compound  space group  case  theory  ΔQ (+3/+2) [amu^½ Å]  maximum ionic displacement between the +3 and +2 charge states [Å]
3C-SiC  F-43m  Cl on C's site, net spin 0 μB at charge +3 and 1 μB at charge +2  HSE06  0.29  0.02